{"compound": "Zn1 Zr3", "space_group": "No. 51", "method": "r2SCAN", "mean Bader atomic volume of zirconium [Å³]": 20.6, "mean Bader atomic volume of zinc [Å³]": 21.6}